First-principles data

DFT (r2SCAN) run on Sr6CaSn(BO3)6 (R-3), (31-42) face, terminated by Sr (out of Sr3B3O5), with O, half a plane of O, half a plane of O, Sr2B3O5 (out of Sr3B3O5) and O beneath, from the bulk band edges finished: electron affinity = 0.89 eV